Simulation summary

At the HSE06 level, Ca on Y's site next to Ge on Y's site in cubic Y2O3 in Ia-3 (charge +2, spin 1, on the Y site with 6 O at a mean 2.28 Å and the Y site with 6 O at a mean 2.28 Å, about C1 symmetry, nucleus: Ca with 6 O at 2.30 to 2.68 Å, part of the defect, 2.38 Å from the atom with the most spin) (remark: the isotropic part lacks core polarization) shows a principal ⁴³Ca hyperfine value (smallest in size) of 1.28 MHz, a principal ⁴³Ca hyperfine value (middle in size) of 1.35 MHz and a principal ⁴³Ca hyperfine value (largest in size) of 1.42 MHz.